Calculated properties

gaseous MoCl4O in the saturated vapor over solid Mo2O2Cl8, molecular solid crystallizing in P-1, primitive cell containing 1 formula unit; PBE0-D4//rev-vdW-DF2 (remark: the same calculation in rev-vdW-DF2 missed its lab check on differences between like compounds; melting and decomposition are ignored); vapour-phase mole fraction at the temperature where the vapour pressure reaches 1 Torr 1
polar o-HfO2 (101) (bulk Pmn2_1, free-standing slab, 6 cation layers), 3.4 × 5.1 × 3.8 Å cell setting, bare surfaces identified by the as-cleaved polarization direction; r²SCAN+rVV10 (remark: this method missed its lab check; the film left that phase as it relaxed, and what it became depends on the search); cation interlayer relaxation Δd_1,2 vs. bulk (counted from the P+ surface) 4.4 %; cation interlayer relaxation Δd_2,3 vs. bulk (counted from the P+ surface) 4.2 %; cation interlayer relaxation Δd_3,4 vs. bulk (counted from the P+ surface) 4.0 %; cation interlayer relaxation Δd_4,5 vs. bulk (counted from the P+ surface) 4.2 %; cation interlayer relaxation Δd_5,6 vs. bulk (counted from the P+ surface) 4.4 %
bare, unpassivated amorphous InGaZnO4, C atom (bonded to 3 H and Si; one of 3 alike) of intact adsorbed SiMe3Cl, 0.86 nm⁻² coverage; r²SCAN ΔSCF on r²SCAN+rVV10 geometries (remark: not checked against measurements; one small patch, and a learned potential made the glass; at best metastable, as a reacted form is lower); C 1s binding energy shift relative to C bonded to 3 H and one Si in gas-phase SiMe3Cl 0.06 eV; initial-state part of the C 1s shift (relative to C bonded to 3 H and Si in gaseous SiMe3Cl) 1.10 eV; final-state (screening) part of the C 1s shift (relative to C bonded to 3 H and Si in gaseous SiMe3Cl) -1.04 eV
a free-standing (0001) film of 4 cation layers cut from hexagonal (P-3m1) La2O3, indexed on a 3.9 × 3.9 × 6.1 Å cell, bare; LDA on r²SCAN+rVV10 geometries (remark: not checked against measurements); surface energy (mean of both faces) 0.97 J/m2; energy relative to the bulk hexagonal (P-3m1) phase 402.9 meV per cation; absolute vacuum-level difference between the two surfaces 0.00 eV
Cu (Fm-3m, No. 225), substitutional Nb on the Cu site at the maximum of the generalized stacking fault energy (GSFE) curve for 1/6[11-2] slip on the (111) plane; RPBE on r²SCAN geometries (remark: not checked against measurements); segregation energy at the site closest to the fault plane (negative = bound) -0.036 eV
surface-hydroxylated α-Al2O3(0001) with bridge-bonded OH at an areal density of 15.3 nm⁻², band of the O-H stretch of hydrogen-bonded OH bonded to two Al (the 3rd highest in wavenumber of 3 such; one mode per cell) at the reacting site after the step O-H* + MoF6 → O-MoF5* + HF, lateral cell size 1.4 nm²; rev-vdW-DF2 (remark: not checked against measurements; the product may have lower forms); infrared band strength per cell for out-of-plane polarisation 6.3 km/mol
α-cristobalite SiO2(101) with 4.9 single silanols per nm², band of the Si-O stretch of OH bonded to Hf and Si (mixed with the motion of the slab's own bonds; one mode per cell) at the reacting site after the step Hf-O-H* + SiCl4 → Hf-O-SiCl3* + HCl (earlier: HfCl4 binds at O-H and loses Cl as HCl, then H2O replaces the grafted group's Cl with OH, releasing HCl (three times)), 1.6 nm² cell; GGA-PBEsol (remark: not checked against measurements; a dipole slope is far from the other methods'; the product may have lower forms); infrared band strength per cell for out-of-plane polarisation 43 km/mol
interstitial F atom beneath the Al(111) surface, most stable subsurface site at depths of 2.15 to 4.3 Å, 2.0 F per nm²; rev-vdW-DF2; height of F relative to the top atomic plane of the clean surface -2.97 angstrom; minimum F–Al interatomic distance 2.04 angstrom; partial charge on F from Bader analysis -1.13 e
monoclinic ZrO2 (P21/c, No. 14), niobium dopant on a zirconium site, charge +1, atom: Zr with 7 O at 2.05 to 2.24 Å, 3.9 Å from the defect; HSE06 ΔSCF on r²SCAN geometries (remark: such values missed their lab check, which had only other elements); Zr 3d core-electron binding energy shift (ΔCEBE) relative to the pristine lattice 0.27 eV
B-doped wurtzite Al0.67Sc0.33N with B on 8.33% of cation sites, cell and ions relaxed to zero stress, single Al28Sc16B4N48 SQS cell; GGA-PBEsol (remark: the same calculation in r2SCAN+rVV10 missed its lab check); piezoelectric coupling coefficient kt^2 16.5 %
otherwise H-covered Si(001)-2×1, with one C atom in the nearest like top site that isn't bonded to the site, reaction SiH2Cl2(g) → SiH2Cl* + Cl* (dissociative adsorption) at the two atoms of one dimer (bare Si and bare Si), 2.36 nm² cell; RPBE//r²SCAN+rVV10 (remark: r2SCAN+rVV10 missed its lab check on barriers); ΔE‡ (from the adsorbed state) -0.04 eV; apparent barrier referenced to separated reactants 0.18 eV; ΔE‡_rev 1.89 eV; maximum uphill energy along the reaction pathway, from any state to any later one 0.23 eV
wurtzite AlN, phosphorus dopant on a nitrogen site, q = +1, spin S = 1/2; r²SCAN; P off-centering distance d_off 0.05 angstrom